With r²SCAN + SOC, we obtain for hole transport in Ba(ClO3)2·H2O (C2/c) (remark: The holes are so heavy that they may hop rather than move in bands, which the calculation assumes) a Seebeck coefficient at 900 K and a carrier concentration of 1e+18 cm⁻³ of 834 uV/K, a Seebeck coefficient at 900 K and a carrier concentration of 1e+19 cm⁻³ of 636 uV/K, a Seebeck coefficient at 900 K and a carrier concentration of 1e+20 cm⁻³ of 438 uV/K and a Seebeck coefficient at 900 K and a carrier concentration of 1e+21 cm⁻³ of 238 uV/K.